Calculated properties

Q: What does rev-vdW-DF2 give for the reaction Si2H6* → SiH3SiH2* + H* on Si-terminated tetragonal MoSi2(112) precovered with 9.7 CO per nm² (1.24 nm² cell) (remark: the layer has a lower arrangement that the search missed; the surface itself rearranges; the layer rearranges into a higher form than its reference, and a lower one may exist; may include a further rebuilding of the surface; a lower path may have been missed)?
A: The transition-state Si–H bond length for the bond being broken is 1.71 Å, the magnitude of the imaginary frequency at the transition state in the rigid-slab approximation is 104 cm-1, the net QTAIM charge on the adsorbate in the transition state is -0.02 e and the ZPE(TS) − ZPE(reactant state) is -0.05 eV.

Q: What does HSE06 on r²SCAN geometries give for an O atom (bonded to 3 Ga; 3.85 Å from the defect) at an O vacancy with one H 3.9 Å away (charge +1; as H on metal; the missing O was bonded to 3 Ga; the metals nearest to the vacant site are Ga at 1.8 Å, Ga at 2.1 Å, Ga at 2.4 Å, Ga at 2.9 Å and Ga at 3.2 Å) in Ga-Zn-O in the amorphous phase (Ga:Zn at. ratio 5:1) (remark: such values missed their lab check; a learned potential made the glass)?
A: The ¹⁷O quadrupolar coupling constant C_Q is 5.45 MHz.